Calculated properties

Task: estimate the r2SCAN result for Ba3Au2Al4 (C2/m, no. 12).
Answer: d_NN(Au–Al) 2.56 Å, d_NN(Ba–Au) 3.49 Å and d_NN(Ba–Al) 3.53 Å

Q: What does r2SCAN give for Cr4Ir5Zn (P4/mmm, no. 123)?
A: The d_NN(Cr–Ir) is 2.60 Å and the d_NN(Ir–Zn) is 2.67 Å.

Task: estimate the r2SCAN result for BaMg2PtIn (I4mm, no. 107).
Answer: d_NN(Mg–Pt) 2.74 Å, d_NN(Pt–In) 2.81 Å and d_NN(Ba–Pt) 3.50 Å

Q: What does r2SCAN give for Co6AlSi (P4/mmm, no. 123)?
A: The distance between nearest cobalt atoms is 2.40 Å, the d_NN(Co–Si) is 2.40 Å and the d_NN(Co–Al) is 2.45 Å.

Q: What does r2SCAN give for CaRh2Ga9 (P6/mmm)?
A: The d_NN(Rh–Ga) is 2.34 Å and the d_NN(Ca–Ga) is 3.39 Å.

Q: What does r2SCAN+rVV10 give for K4BiPu3S8 (R-3m, no. 166)?
A: The d_NN(Pu–S) is 2.81 Å, the d_NN(Bi–S) is 2.84 Å and the d_NN(K–S) is 3.17 Å.

Task: estimate the r2SCAN result for CaLaRhGa (Amm2, no. 38).
Answer: d_NN(Rh–Ga) 2.60 Å, d_NN(La–Rh) 2.97 Å and d_NN(Ca–Ga) 3.05 Å

Q: What does r2SCAN+rVV10 give for AgCuF5 (Cmcm)?
A: The d_NN(Cu–F) is 1.88 Å and the d_NN(Ag–F) is 2.03 Å.

Q: What does r2SCAN give for MgTi5N6 (C2/m, no. 12)?
A: The d_NN(Ti–N) is 2.10 Å and the d_NN(Mg–N) is 2.12 Å.

Task: estimate the r2SCAN+rVV10 result for C12H16O2 (P-1, no. 2).
Answer: d_NN(C–H) 1.09 Å, d_NN(C–O) 1.21 Å and distance between nearest carbon atoms 1.51 Å

Task: estimate the r2SCAN+rVV10 result for Cs3ScBi2 (Ibam, no. 72).
Answer: d_NN(Sc–Bi) 2.96 Å, distance between nearest cesium atoms 3.81 Å and d_NN(Cs–Bi) 3.82 Å

Task: estimate the r2SCAN result for Pd6SnBi (P4/mmm).
Answer: distance between nearest palladium atoms 2.81 Å, d_NN(Pd–Sn) 2.81 Å and d_NN(Pd–Bi) 2.87 Å

Q: What does r2SCAN+rVV10 give for C9H15NO7 (Cc, no. 9)?
A: The d_NN(H–O) is 1.00 Å, the d_NN(H–N) is 1.03 Å, the d_NN(C–H) is 1.09 Å and the d_NN(C–O) is 1.23 Å.

Task: estimate the r2SCAN+U+rVV10 result for FeAuBr3Cl (P1).
Answer: d_NN(Fe–Cl) 2.18 Å, d_NN(Fe–Br) 2.32 Å and d_NN(Au–Br) 2.43 Å

Q: What does r2SCAN give for Sr2Au12Zn5 (R-3m, no. 166)?
A: The d_NN(Au–Zn) is 2.64 Å, the distance between nearest zinc atoms is 2.67 Å and the d_NN(Sr–Au) is 3.31 Å.

Task: estimate the r2SCAN result for FeNi2PdPt (P21/m).
Answer: d_NN(Fe–Ni) 2.41 Å, distance between nearest nickel atoms 2.51 Å, d_NN(Fe–Pd) 2.54 Å and d_NN(Ni–Pt) 2.55 Å

Task: estimate the r2SCAN+rVV10 result for MnHf3Se8 (R-3m, no. 166).
Answer: d_NN(Mn–Se) 2.55 Å and d_NN(Hf–Se) 2.65 Å

Task: estimate the r2SCAN result for Ca2Rh2O7 (Fd-3m, no. 227).
Answer: d_NN(Rh–O) 1.95 Å and d_NN(Ca–O) 2.20 Å

Task: estimate the r2SCAN result for SrNi3 (Cmcm, no. 63).
Answer: distance between nearest nickel atoms 2.33 Å and d_NN(Sr–Ni) 2.89 Å

Q: What does r2SCAN+U give for UAm3O7 (Cmcm, no. 63)?
A: The d_NN(U–O) is 2.12 Å and the d_NN(Am–O) is 2.27 Å.

Task: estimate the r2SCAN+rVV10 result for Na2MgSe2 (Ibam, no. 72).
Answer: d_NN(Mg–Se) 2.56 Å and d_NN(Na–Se) 2.86 Å

Q: What does r2SCAN give for TbN (Fm-3m, no. 225)?
A: The d_NN(Tb–N) is 2.46 Å.

Task: estimate the r2SCAN+rVV10 result for KInSiS4 (Cmcm, no. 63).
Answer: d_NN(Si–S) 2.13 Å, d_NN(In–S) 2.47 Å and d_NN(K–S) 3.12 Å

Task: estimate the r2SCAN result for Zr2AlGe (P21/m).
Answer: d_NN(Al–Ge) 2.55 Å and d_NN(Zr–Ge) 2.79 Å

Task: estimate the r2SCAN+rVV10 result for BrF5 (Cmc21).
Answer: d_NN(Br–F) 1.72 Å

Task: estimate the r2SCAN+rVV10 result for ZnC2H6 (P21/c).
Answer: d_NN(C–H) 1.09 Å and d_NN(Zn–C) 1.93 Å

Q: What does r2SCAN give for Cu2MnInS4 (I-42m)?
A: The d_NN(Cu–S) is 2.29 Å, the d_NN(Mn–S) is 2.36 Å and the d_NN(In–S) is 2.48 Å.

Q: What does r2SCAN give for Mn3Pt (Pmmn)?
A: The distance between nearest manganese atoms is 2.69 Å and the d_NN(Mn–Pt) is 2.70 Å.

Q: What does r2SCAN+U give for Ba4TiNb3O12 (Im-3m, no. 229)?
A: The d_NN(Ti–O) is 2.03 Å, the d_NN(Nb–O) is 2.04 Å and the d_NN(Ba–O) is 2.88 Å.

Task: estimate the r2SCAN result for Na(H3PO4)(H2PO4) (P21/c, no. 14).
Answer: d_NN(H–O) 1.01 Å, d_NN(P–O) 1.50 Å and d_NN(Na–O) 2.33 Å

Task: estimate the r2SCAN result for Au5In4Sn (I4/m, no. 87).
Answer: d_NN(Au–In) 2.82 Å and d_NN(Au–Sn) 2.83 Å

Task: estimate the r2SCAN result for Sc5Si2Bi (I4/mcm, no. 140).
Answer: d_NN(Sc–Si) 2.74 Å and d_NN(Sc–Bi) 3.08 Å